First-principles data

Q: What does r²SCAN on HSE06 geometries give for the (H_i + V_Si) complex in diamond cubic elemental silicon in Fd-3m (charge 0, spin 1/2, about Cs symmetry, nucleus: Si with 4 Si at 2.35 to 2.36 Å, 5.89 Å from the atom with the most spin) (remark: the isotropic part lacks core polarization)?
A: The ²⁹Si isotropic hyperfine coupling constant is -13.4 MHz and the b(²⁹Si) (A∥ = a + 2b) is -1.95 MHz.